First-principles data

crystal & system & method & remark & most-stable-site segregation energy, bulk Al$_{3}$Sc same-site reference, negative when bound [eV] \\
\hline
Mn substituting for Al at the Σ3 (112)[1$\bar{1}$0] symmetric tilt grain boundary of L1₂ Al$_{3}$Sc & segregant areal density 0.61 nm^-2 & PBEsol & not checked against measurements; the functionals disagree on the sign & 0.07 \\